Computed values

We ran LDA on NiPt2Co (space group Cmmm, orthorhombic) (-1% biaxial strain in the (010) plane) and found that its density of states within about 0.2 eV of the Fermi level is 1.373 states/eV per atom, its mean Fermi velocity is 2.888 10⁵ m/s, its spin polarisation near the Fermi level is -49.32 % and its largest spin moment on one atom is 1.721 μB.
When TiZrBa2O6 (space group Fm-3m, cubic) is calculated with r2SCAN, the volume is 13.8 Å³/atom.
When CsAu (space group Pm-3m) (-2.25% uniaxial strain along [111]) is calculated with PBE, the hole mass (harmonic mean over directions) is 0.214 m_e, the energy relative to the unstrained cell is 1.398 meV/atom and the uniaxial stress, positive in tension is -0.421 GPa.
When wurtzite InAs (space group P63mc) (+1% biaxial strain in the (11-20) plane) is calculated with PET-OMat-S (machine-learned potential), the lowest optical phonon at the zone centre (negative if imaginary) is 41.99 cm⁻¹.